First-principles data

Calculations on intermetallic Zn2Ga6Al (R3, no. 146) with DFT-r2SCAN yield a formation energy of 0.11 eV/atom.